{"formula": "InGaZnO4 (amorphous, quench rate = 270 K/ps)", "case": "O atom (neighbours Ga at 1.84 Å (which has 4 O), Zn at 1.99 Å (4 O), Zn at 2.04 Å (4 O); 1.84 Å from the defect) at an O vacancy holding one H (charge +1; as H on metal; the missing O was bonded to 1 In and 2 Zn; nearest metals Zn at 1.8 Å, In at 2.2 Å, Zn at 2.3 Å, In at 2.8 Å and Ga at 3.1 Å)", "xc": "r²SCAN ΔSCF", "remark": "not checked against measurements; a learned potential made the glass; includes a lasting rearrangement of the glass; without the cell's charged background, about 0.2 eV higher per unit of positive charge", "O 1s core-level shift (CLS) from the mean O binding energy in the pristine film [eV]": 0.03}